formula  system  theory  S z-coordinate relative to the top atoms of the clean slab (positive towards vacuum) [Å]  shortest S–Si distance [Å]  shortest S–Ta distance [Å]  Bader charge of the sulfur atom [e]
S adatom on the Si-terminated TaSi2(10-12) surface  S at 1.0 at./nm², strongest binding site  rev-vdW-DF2  0.49  2.22  2.50  -1.04